{"formula": "O-covered Pd(111) at a coverage of 1.3 O atoms/nm², starting from the clean surface", "case": "reaction 1/2 O2(g) → O(surface), 0.79 nm² cell", "xc": "RPBE//r²SCAN+rVV10", "remark": "r2SCAN+rVV10 missed its lab check; its electronic state is in doubt; r2SCAN+rVV10's magnetism here may be an artefact", "mean reaction energy (from zero up to this coverage) [eV]": -0.85}
{"formula": "O-covered Ir(100) at a coverage of 27.2 O atoms/nm², starting from the clean surface", "case": "reaction 1/2 O2(g) → O(surface), 1.18 nm² cell", "xc": "RPBE//r²SCAN+rVV10", "remark": "r2SCAN+rVV10 missed its lab check; a rebuilt layer, which a real surface needn't reach", "mean reaction energy (from zero up to this coverage) [eV]": -0.86, "mean reaction energy (from 20.4 per nm² up to this coverage) [eV]": -0.86}
{"formula": "initially bare Ag(100), after adsorbing 3.0 F per nm²", "case": "reaction F(g) → F(surface), 1.33 nm² cell", "xc": "r²SCAN+rVV10", "remark": "this method missed its lab check", "mean reaction energy (from zero up to this coverage) [eV]": -3.91}
{"formula": "bixbyite-type Y₂O₃(111) with 4.6 HBr per nm² adsorbed on the clean surface", "case": "reaction HBr(g) → HBr(surface, split or whole), 1.94 nm² cell", "xc": "HSE06//r²SCAN+rVV10", "remark": "not checked against measurements; a rebuilt layer, which a real surface needn't reach", "mean reaction energy (from zero up to this coverage) [eV]": -2.33, "mean reaction energy (from 3.1 per nm² up to this coverage) [eV]": -1.73}
{"formula": "diamond(111), with one H on each top C atom, after adsorbing 4.6 H per nm²", "case": "reaction 1/2 H2(g) → H(surface), 0.88 nm² cell", "xc": "RPBE//r²SCAN+rVV10", "remark": "r2SCAN+rVV10 missed its lab check on metals; a rebuilt layer, which a real surface needn't reach", "mean reaction energy (from zero up to this coverage) [eV]": 0.92, "mean reaction energy (from 2.3 per nm² up to this coverage) [eV]": 0.68}
{"formula": "O-covered Rh(111) at a coverage of 5.4 O atoms/nm², starting from the clean surface", "case": "reaction O(g) → O(surface), 0.75 nm² cell", "xc": "RPBE//r²SCAN+rVV10", "remark": "r2SCAN+rVV10 missed its lab check; r2SCAN+rVV10's magnetism here may be an artefact", "mean reaction energy (from zero up to this coverage) [eV]": -4.48}
{"formula": "rearranged form of bare C54-TiSi2(001), after adsorbing 23.0 O per nm²", "case": "reaction O(g) → O(surface), 1.57 nm² cell", "xc": "r²SCAN+rVV10", "remark": "not checked against measurements; a rebuilt layer, which a real surface needn't reach", "mean reaction energy (from zero up to this coverage) [eV]": -7.20}
{"formula": "initially clean α-MoO₃(010) surface after adsorption of 7.0 HCl molecules per nm²", "case": "reaction HCl(g) → HCl(surface, split or whole), 1.29 nm² cell", "xc": "r²SCAN+rVV10", "remark": "not checked against measurements; a rebuilt layer, which a real surface needn't reach; the slab may be too thin", "mean reaction energy (from zero up to this coverage) [eV]": -0.42, "mean reaction energy (from 5.4 per nm² up to this coverage) [eV]": -0.70}
{"formula": "initially bare Ru(10-10), after adsorbing 17.4 F per nm²", "case": "reaction HF(g) → F(surface) + 1/2 H2(g), 0.92 nm² cell", "xc": "r²SCAN+rVV10", "remark": "this method missed its lab check; a rebuilt layer, which a real surface needn't reach; its electronic state is in doubt; r2SCAN+rVV10's magnetism here may be an artefact", "mean reaction energy (from zero up to this coverage) [eV]": -0.20}
{"formula": "initially clean ZrN(100) after adsorption of 2.4 I atoms per nm²", "case": "reaction I(g) → I(surface), 0.84 nm² cell", "xc": "rev-vdW-DF2//r²SCAN+rVV10", "remark": "not checked against measurements", "mean reaction energy (from zero up to this coverage) [eV]": -3.47}
{"formula": "NbN(100) from a bare start, with 1.3 N per nm² substituted, each by 3 F", "case": "reaction N(surface) + 3 HF(g) → 3 F(surface) + NH3(g), 0.78 nm² cell", "xc": "r²SCAN+rVV10", "remark": "not checked against measurements", "mean reaction energy (from zero up to this coverage) [eV]": -4.30}
{"formula": "initially clean RuAl(110) after adsorption of 12.0 N atoms per nm²", "case": "reaction 1/2 N2(g) → N(surface), 1.00 nm² cell", "xc": "rev-vdW-DF2//r²SCAN+rVV10", "remark": "r2SCAN+rVV10 missed its lab check; a rebuilt layer, which a real surface needn't reach; r2SCAN+rVV10's magnetism here may be an artefact", "mean reaction energy (from 8.0 per nm² up to this coverage) [eV]": -0.54}